Computed values

V2Pd5Pt5 (C2/m); r²SCAN+rVV10; volume: 14.6 Å3/atom
PbPtSe (P213); DFT (r2SCAN); modulus of rigidity: 48 GPa; Young's modulus of elasticity: 125 GPa
CuTa2S4 (Pnma); r²SCAN+D4; crystallographic density D_x: 7.38 g/cm^3; ΔE vs. competing phases: -5 meV per atom; electronic density of states at the Fermi level N(E_F): 0.28 per eV per atom
Sb2TeSe5 (Cmcm); r²SCAN+rVV10; total magnetic moment per atom: 0.00 μB/atom
Y3Ni6Ga2 (Im-3m); DFT (r2SCAN); crystallographic density D_x: 7.27 g/cm^3; ΔE vs. competing phases: -12 meV per atom; cohesive energy: 4.70 eV/atom; electronic density of states at the Fermi level N(E_F): 0.64 per eV per atom
Sr16LuSc15O40 (Cm); DFT (r2SCAN); volume: 14.5 Å3/atom
Ta8Ir (I4/mmm), (110) surface; DFT (r2SCAN); surface energy: 2.60 J/m²
Fe2Co13 (P-1); r²SCAN+rVV10; crystallographic density D_x: 8.97 g/cm^3; ΔE vs. competing phases: 54 meV per atom; cohesive energy: 4.99 eV/atom; electronic density of states at the Fermi level N(E_F): 0.66 per eV per atom
Ca7CuNi12O32 (Cm); r²SCAN+U; formation energy from the elements: -1.48 eV/atom
La3Mg7In4 (Immm); DFT (r2SCAN); bulk elastic modulus: 45 GPa
Ba5Y8Mn4O21 (I4/m); r²SCAN+U; total magnetic moment per atom: 0.00 μB/atom
ordered Cd0.2Zn0.8Te (I-4); DFT (r2SCAN); bulk elastic modulus: 48 GPa